First-principles data

DFT-PBE gives BaSrF2Cl2 in Imma a V/N of 22.3 Å^3/atom. MACE-MPA-0 (machine-learned potential) gives a neutral Ga vacancy in LiRuGa4 in P4/mmm (24-atom cell, from the pure elements) an energy of formation of 1.12 eV. HSE06@PBE gives the (010) surface of Ba3P4 in Fdd2 (18.3 Å film) a calculated bandgap of 1.02 eV. DFT-r2SCAN predicts that the (001) surface of zabuyelite (lithium carbonate) (5.8 Å film) (remark: doubtful: it includes the strain energy of another functional's geometry) has a surface energy of 0.25 J/m². revPBE+D3(BJ) gives a Cu atom occupying a Zn lattice site (Cu_Zn) in ordered Mg0.8Zn0.2O in R-3m (1 in 4) a cell spin magnetic moment of 1 μB and a maximum site-projected spin moment of 0.673 μB. DFT (LDA) gives IrNi3Ge2Si2 in Pm (remark: doubtful: it includes the strain energy of another functional's geometry) a formation energy per atom of -0.47 eV atom⁻¹. vdW-DF-cx predicts that a Mn atom occupying a W lattice site (Mn_W) (site 4 of 4) in W4Ni3 in Fmm2 (6.25% Mn) has a density of states N(E) averaged over approximately EF ± 0.4 eV of 0.868 states/eV per atom, a degree of spin polarisation around EF of 2.66 %, a cell spin magnetic moment of 2.212 μB and a maximum site-projected spin moment of 2.262 μB. DFT-PBEsol predicts that a neutral N monovacancy (V_N) (site 3 of 3) in ordered Ta0.2Nb0.8N in P-6m2 (40-atom cell) has a density of states N(E) averaged over approximately EF ± 0.4 eV of 0.241 states/eV per atom. DFT-PBEsol gives a neutral Ge-on-Mg antisite defect (Ge_Mg) in MgGeN2 (magnesium germanium nitride) in P3m1 (36-atom cell) an average outward displacement of the defect's nearest neighbors of -0.136 Å and a largest displacement of a host atom of 0.170 Å. optB86b-vdW gives a sheet of HfTaSe4 in P2/m (2 layers) a work function Φ of 4.99 eV. Measurements on bulk SnSe2 (CdI2 type, P-3m1) find a smallest direct gap of 1.97 eV (single crystal, 77 K, allowed direct transitions, optical absorption edge). DFT (LDA) gives a freestanding sheet of 1T-tin diselenide in P-3m1 (3 layers) a calculated Eg (direct) of 0.800 eV. DFT-PBE predicts that a Si atom occupying a C lattice site (Si_C) in LaB5C in P4mm (1 in 4) has a density of states N(E) averaged over approximately EF ± 0.4 eV of 0.244 states/eV per atom. r²SCAN+D3(BJ) gives a freestanding sheet of NbW2S6 in Cm (1 layer) a cleaving energy of 0.49 J/m². DFT-PBEsol gives ordered GeS1.25Se0.75 in Cm a V/N of 20.2 Å^3/atom. DFT-PBE predicts that the (100) surface of In2AlNAs2 in Imm2 (3.8 Å film) has an ionization energy of 4.91 eV. WC predicts that the (110) surface of TaP (tantalum phosphide) in I41md (4.7 Å film) (remark: doubtful: it includes the strain energy of another functional's geometry) has a surface energy of 2.34 J/m².